{"formula": "Cl on the Co site at the Σ11 (113)[1-10] symmetric tilt grain boundary in fluorite CoSi2", "case": "0.94 nm² per solute atom", "xc": "RPBE", "remark": "not checked against measurements; the solute relaxes over 1 Å off that site", "segregation energy from a substitutional site in bulk CoSi2 (negative if bound) (most stable site) [eV]": -0.64}